Simulation summary

| formula | case | method | remark | core-level Cl 2p3/2 binding energy (from the vacuum level of the adsorbate-free surface, calibrated to one measured line) [eV] |
|---|---|---|---|---|
| ZnO(0001) (wurtzite, hydroxylated, 5.6 bridging OH/nm²) | Cl atom (in AlCl2; bonded to Al) of reacted AlCl3 (split into AlCl2 (on O and Zn) and Cl (on Zn)), areal coverage of 0.92 per square nanometer | PBEsol ΔSCF on r²SCAN+rVV10 geometries | its lab check passed, but had no case like this; the slab has an unscreened polarization field; the slab's own field lowers the top's lines by roughly 0.2 eV against the substrate's; other products may be lower | 202.40 |